First-principles data

Within harmonic transition-state theory on rev-vdW-DF2, the reaction Ru(chd)(CO)3* → Ru(CO)3* + chd* on Ru(0001) precovered with 5.0 O per nm² (1.59 nm² cell, chd: 1,3-cyclohexadiene) (remark: this method missed its lab check on clean surfaces' barriers; the path may rise further; only an estimate, as no saddle converged; may be too fast, as any rise to the separated fragments isn't counted) is found to have a log10 of the forward rate constant in s⁻¹ (200 °C) of -15.6, a log10 of the forward rate constant in s⁻¹ (300 °C) of -10.3 and a log10 of the forward rate constant in s⁻¹ (400 °C) of -6.5. Within r²SCAN + T-matrix and Boltzmann transport, Te on C's site in 3C-SiC in F-43m (charge +1, 1 unpaired electron, no free-carrier scattering) (remark: this method missed its lab check on dopants that give free carriers; the defect's scattering is probably a little low; leaves out scattering by the defect's spin or reorientation; may not be converged in the phonon mesh; rough, as it's largely extrapolated to long waves) is found to have a lattice thermal conductivity at 300 K (1e21 defects/cm³) of 56.6 W/(m K).